Compound & Theory & Remark & Result \\
\hline
CH$_3$C(C)CH$_3$/Ir(111) & r2SCAN+rVV10//rev-vdW-DF2 & the same calculation in rev-vdW-DF2 missed its lab check & formation energy ΔE$_f$ with respect to gaseous CH$_4$ and H$_2$ 2.33 eV \\
CH$_3$N(C)CHCH on Al/Co-terminated CoAl(110) & r2SCAN+rVV10//rev-vdW-DF2 & the same calculation in rev-vdW-DF2 missed its lab check; the energy of spin polarization is rev-vdW-DF2's; the program warned about an electronic state; the slab's lower magnetic state isn't used & energy of formation from CH$_4$(g), NH$_3$(g) and H$_2$(g) 4.16 eV \\